r²SCAN with semicore states predicts that an O atom (bonded to 3 Ga at 1.87 to 1.98 Å) in amorphous form of InGaZnO4 (defect-free, melt-quenched sample 8) (remark: such values missed their lab check; a learned potential made the glass) has a quadrupole coupling C_Q of ¹⁷O of 3.21 MHz.